First-principles data

1. AlCdTi4C2 [P-6m2], Va(Cd)^0, 32 atoms per supercell, pure elements as reference: PET-OMAD-S (machine-learned potential) ΔEf 1.65 eV
2. MgCd2O3 [Cm]: GGA-PBEsol mean bond length at the Cd site for 4-fold coordination 2.195 Å
3. (11-20)-oriented InCuS2 surface [P3m1], 3.9 Å slab: GGA-PBE ionization energy 5.16 eV [experiment: InCuS2 (I-42d): ionisation energy = 5.05 eV]
4. AlInSc2N4 [Pmmm]: r²SCAN harmonic mean of the directional hole effective masses 0.383 m0
5. Pt2Sn2S4Te3Se, 2D form: GGA-PBEsol heat of formation -0.26 eV/atom
6. Heusler MnNi2Sb [Fm-3m]: r2SCAN+rVV10 average DOS within approximately ±0.4 eV of the Fermi level 0.494 states/eV per atom, spin polarization ratio near the Fermi energy -14.64 %, maximum local spin moment 3.925 μB
7. (100)-oriented Ga5AsSb4 surface [I-4], 19.0 Å slab: HSE06@PBE calculated band gap 1.12 eV [experiment: bulk GaAs0.2Sb0.8 (alloy, F-43m): band gap = 0.68 eV (polycrystal, 300 K, optical)]
8. Ru2LuSi2 [I4/mmm], Ge(Si), 1-in-10 replacement: GGA-PBE average DOS within approximately ±0.4 eV of the Fermi level 0.484 states/eV per atom
9. Sr2NI [R-3m], S(N), 1-in-7 replacement: GGA-PBEsol length of lattice vector a 4.019 Å, c 22.96 Å, mean dopant–neighbour distance over the 6 closest atoms 2.900 Å, change in cell volume per atom 2.318 %
10. TiSSe [P3m1]: LDA average DOS within approximately ±0.2 eV of the Fermi level 0.269 states/eV per atom, ⟨vF⟩ 3.718 10⁵ m/s
11. Ta2SrBaO6 [P4/mmm], N(O) (site 1 of 3), dopant: N, 4.17%: GGA-PBE length of lattice vector a 4.091 Å, c 8.214 Å, mean dopant–neighbour distance over the 2 closest atoms 2.012 Å, change in cell volume per atom 0.014 %
12. Sb2S3 [C2/m], 2D form, 1 ML: r²SCAN (remark: doubtful: it includes the strain energy of another functional's geometry) heat of formation -0.26 eV/atom
13. (110)-oriented rock-salt TaC surface [Fm-3m], 9.4 Å slab: RPBE E_vac − EF 3.79 eV [experiment: TaC (Fm-3m): work function = 3.93 eV (298 K)]
14. (11-20)-oriented CuCo surface [P-6m2], 7.4 Å slab: GGA-PBEsol E_vac − EF 4.50 eV
15. Sc4In3N7 [C2/m], neutral In vacancy (site 2 of 2), 42-atom cell, from the pure elements: PET-OMat-S+D3(BJ) (machine-learned potential) ΔEf 4.03 eV
16. (11-20)-oriented Ca2BaS3 surface [P-3m1], 6.2 Å slab: GGA-PBEsol surface energy per unit area 0.88 J m⁻²
17. H12CrN4Cl2I [C2/m], Se(Cl), 1-in-4 replacement: GGA-PBEsol total magnetic moment per cell 5 μB, maximum local spin moment 2.839 μB
18. orthorhombic SiS2 [Ibam], P substituting for S, 1 in 24: PBE+D3 (remark: doubtful: it includes the strain energy of another functional's geometry) substitution energy 2.11 eV
19. (010)-oriented AlGa3N4 surface [Cm], 4.8 Å slab: SevenNet-l3i5+D3(BJ) (machine-learned potential) surface energy per unit area 2.19 J m⁻²
20. (110)-oriented GaAg2Li surface [Fm-3m], 6.8 Å slab: SevenNet-l3i5 (machine-learned potential) surface energy per unit area 0.68 J m⁻²
21. TaScB4 [Pmmm], H(i)^0, 24 atoms per supercell, pure elements as reference: GGA-PBEsol ΔEf 1.30 eV
22. (10-10)-oriented InCd3 surface [R-3m], 3.9 Å slab: GGA-PBEsol E_vac − EF 3.68 eV
23. hcp Tb [P63/mmc], (0001) surface, 5.8 Å film: GGA-PBEsol (remark: not the ground state; doubtful: it includes the strain energy of another functional's geometry) surface energy per unit area 0.09 J m⁻²
24. Sn3Au3PdIn [Pm]: r²SCAN average DOS within approximately ±0.4 eV of the Fermi level 0.359 states/eV per atom